Compound & Symmetry & Case & Functional & Ballistic conductance per area (across the (001) plane) [×10¹⁵ S/m²] & Ballistic conductance per area (across the (100) plane) [×10¹⁵ S/m²] & Ballistic conductance per area (across the (110) plane) [×10¹⁵ S/m²] & Ballistic conductance per area (across the (101) plane) [×10¹⁵ S/m²] & Ballistic conductance per area (across the (111) plane) [×10¹⁵ S/m²] \\
\hline
As2 Ba1 Pd2 & I4/mmm & r2SCAN-relaxed structure & r2SCAN & 0.198 & 0.436 & 0.476 & 0.434 & 0.474 \\